compound  space group  case  method  remark  result
W2S3Se  Pmn21  sheet, 1 layer  LDA  doubtful  IP 5.91 eV
orthorhombic ordered Sn0.5Ge0.5Se  Pmc21  -  rev-vdW-DF2  -  unit-cell edge length a 4.033 angstrom; unit-cell edge length b 4.443 angstrom; unit-cell parameter c 11.34 angstrom; calculated density 5.708 g/cm^3; mean nearest-neighbour (NN) spacing 2.636 angstrom; mean interlayer d-spacing 5.670 angstrom
orthorhombic CaZrS3  Pnma  -  PBE  doubtful: it includes the strain energy of another functional's geometry  formation energy per atom -1.84 eV atom⁻¹
CrMoAs2I2  -  free-standing 2D crystal  LDA  doubtful: the cells may differ in a second way, such as a distortion that only some of them made, so their differences needn't come from the stated change  mean nearest-neighbour (NN) spacing 2.532 angstrom; thickness d from the bottommost to the topmost atom 9.242 angstrom; unit-cell edge length a 3.534 angstrom; unit-cell edge length b 6.305 angstrom; mean interatomic distance between chromium and its 8 nearest neighbouring atoms 2.793 angstrom
trigonal Cd2HgZn3Te6  P3m1  neutral point defect V_{Cd} (site 2 of 2), 36-atom cell, from the pure elements  PET-OMat-S (machine-learned potential)  -  energy of formation 2.05 eV
half-Heusler LiMgP  F-43m  As substituting for P, 1 in 16  PET-OMat-S (machine-learned potential)  -  energy of substitution 0.15 eV
monoclinic ordered AlP0.6As0.4  Cm  neutral point defect V_{Al} (site 2 of 5), 30-atom cell, from the pure elements  PBEsol  doubtful  energy of formation 3.95 eV
(11-20)-oriented CuPt-type In0.5Al0.5P surface  -  4.0 Å film  PBEsol  -  IP 5.74 eV
orthorhombic PtGe2  Pnnm  neutral point defect Pt_{Ge}, 24-atom cell  PBEsol  -  DOS within ~0.4 eV of E_F 0.420 states/eV per atom
(100)-oriented MnP-type VS surface  -  5.8 Å film  PBEsol  doubtful: it includes the strain energy of another functional's geometry  surface energy 1.39 J/m2
(001)-oriented cubic TiS2 surface  Fd-3m  9.8 Å film  PBE  -  IP 5.94 eV
tetragonal ordered CdTe0.5Se0.5  P-4m2  -  PBE  -  K_0 42 GPa